{"formula": "CdCl2-type CdBr2", "case": "2D form, 1 layer", "xc": "r²SCAN+D3(BJ)", "cleaving energy [J m⁻²]": 0.19}
{"formula": "BiSbTe3", "sg": "R3m", "case": "sheet, 3 layers", "xc": "PET-OMat-S+D3(BJ) (machine-learned potential)", "cleaving energy [J m⁻²]": 0.40}
{"formula": "monoclinic As2Se3", "sg": "P2_1/c, monoclinic", "case": "2D form, 1 layer", "xc": "PBE+D3(BJ)", "cleaving energy [J m⁻²]": 0.43}
{"formula": "monoclinic GaTe", "sg": "C2/m", "case": "sheet, 2 layers", "xc": "MACE-MPA-0+D3(BJ) (machine-learned potential)", "cleaving energy [J m⁻²]": 0.34}
{"formula": "TiCrS4", "sg": "P2/m", "case": "sheet, 1 layer", "xc": "rev-vdW-DF2", "cleaving energy [J m⁻²]": 0.42}
{"formula": "monoclinic ordered W0.25Mo0.75S2", "sg": "Cm, monoclinic", "case": "2D form, 2 layers", "xc": "r²SCAN+D3(BJ)", "cleaving energy [J m⁻²]": 0.47}
{"formula": "rhombohedral CdCl2", "sg": "R-3m, rhombohedral", "case": "2D form, 5 layers", "xc": "PBE+D3(BJ)", "cleaving energy [J m⁻²]": 0.20}
{"formula": "TaNI", "sg": "P3m1", "case": "sheet, 1 layer", "xc": "PBE+D3(BJ)", "cleaving energy [J m⁻²]": 0.66}